Compound, Space group, Case, Method, Calculated absorption onset relative to the band gap [eV], Spread of the absorption onset energy E_onset between polarisations [eV], Linear absorption coefficient at a wavelength of 589 nm [per μm], Theoretical maximum solar cell efficiency for a film 500 nm thick [%], Refractive index n (λ = 589 nm), Double refraction for 589 nm light
AgSiF5, I-4, "gap: HSE06, wavelength: 589, thickness: 500", "an independent-particle absorption spectrum (r2SCAN, shifted to HSE06's gap)", 1.01, 0.65, 0.00, 0.0, 1.46, 0.021